Simulation summary

ordered CdSn0.5Si0.5P2 (space group I-4) / r²SCAN / electronic permittivity by r2SCAN: 10.04
In2TeSe (space group P-6m2) / r²SCAN / electronic permittivity by r2SCAN: 8.44
Ruddlesden–Popper Ba3Zr2O7 / r²SCAN / electronic permittivity by r2SCAN: 4.27
YScO2(O2) (space group Cm) / r²SCAN / electronic permittivity by r2SCAN: 4.20
In4SnSe8 (space group R3m) / r²SCAN / electronic permittivity by r2SCAN: 8.85
ordered BeSiAs1.5P0.5 (space group C2) / r²SCAN / electronic permittivity by r2SCAN: 9.41
Rb2Sn2O3 (space group R-3m) / r²SCAN / electronic permittivity by r2SCAN: 4.54
AgCuI2 (space group I-42d) / r²SCAN / electronic permittivity by r2SCAN: 5.31
AcOF (space group F-43m) / r²SCAN / electronic permittivity by r2SCAN: 3.33
ordered CuBSe1.5S0.5 (space group C2) / r²SCAN / electronic permittivity by r2SCAN: 8.52
RbErS2 (space group R-3m) / r²SCAN / electronic permittivity by r2SCAN: 4.49
Li2MgSnSe4 (space group I-4) / r²SCAN / electronic permittivity by r2SCAN: 4.85